Simulation summary

We ran r2SCAN on V4CoNi3Si4 in Pmm2, no. 25 (at 2 GPa) and found that its largest V–ligand distance in the first coordination shell is 2.980 Å and its volume strain εV is -1.057 %.
When MgLa3Ru in Pm-3m, no. 221 (-0.5% biaxial strain in the (001) plane) is calculated with AM05, the density of states within about 0.2 eV of the Fermi energy is 0.922 states/eV per atom, the strain energy is 0.351 meV per atom and the mean biaxial stress (tension positive) is -0.432 GPa.
When MnPt15 in Pm-3m, no. 221 is calculated with LAK, the density of states within about 0.4 eV of the Fermi energy is 0.841 states/eV per atom, the electron spin polarization in an energy window around EF is 5.95 % and the highest spin magnetic moment among all atomic sites is 4.073 Bohr magnetons.
We ran GW (G0W0@r2SCAN) on PbSnSb2O8 in C2/m, no. 12 and found that its computed energy gap is 3.20 eV.
When ordered PbMgS0.5Se1.5 in P4mm, no. 99 (+3% biaxial strain in the (110) plane) is calculated with HSE06, the unit-cell parameter a is 4.196 Å, the c lattice constant is 11.84 Å, the D_calc is 5.833 g/cm3, the mean NN distance is 2.675 Å, the minimum first-shell distance around Se is 2.644 Å and the largest Se–ligand distance in the first coordination shell is 3.686 Å.
When BaPbHgO2Cl2 in Cm, no. 8 is calculated with vdW-DF-C09, the computed energy gap is 2.71 eV.
We ran AM05 on Nb10Pb7 in P-31m, no. 162 and found that its computed energy gap is 0.00 eV.
When TlCuSe in P63/mmc, no. 194 is calculated with BEEF-vdW, the νH is 0.300, the speed of sound (longitudinal, polycrystalline) is 2.829 km/s, the polycrystalline transverse sound velocity is 1.513 km/s and the ΘD (elastic) is 170.8 K.
We ran r2SCAN on In5GaN5As in Cm (-1% biaxial strain in the (001) plane) and found that its density of states within about 0.4 eV of the Fermi energy is 0.066 states/eV per atom, its strain energy is 2.047 meV per atom and its mean biaxial stress (tension positive) is -1.938 GPa.
When AlPS2 in P2/c is calculated with r2SCAN, the atomic volume is 18.8 Å³/atom.
We ran PBEsol on Ga7N3Sb2As2 in P1 and found that its atomic volume is 18.1 Å³/atom.
When InSH in Pm, no. 6 (-2% uniaxial strain along [001]) is calculated with SCAN+rVV10, the electron effective mass m* is 0.33 m0.
We ran MACE-MPA-0 (machine-learned potential) on LaPtAl in C2/m, no. 12 and found that its lowest zone-centre optic mode frequency (negative when imaginary) is 69.51 cm-1.
We ran r2SCAN on Ru7Rh2Ni in P3m1, no. 156 (-3% biaxial strain in the (0001) plane) and found that its atomic volume is 12.7 Å³/atom.
When C6Br8O4 in P-1, no. 2 (at 3 GPa) is calculated with HSE06+D3, the unit-cell parameter a is 5.893 Å, the unit cell dimension b is 6.008 Å, the c lattice constant is 10.33 Å, the D_calc is 3.827 g/cm3, the mean NN distance is 1.568 Å and the average distance from the Br site to the atoms in its nearest-neighbour shell is 1.908 Å.
When tungsten thiotetrabromide (WSBr4) in P-1, no. 2 (at 1 GPa) is calculated with LDA (remark: doubtful), the reciprocal of the direction-averaged inverse hole effective mass is 1.722 m0.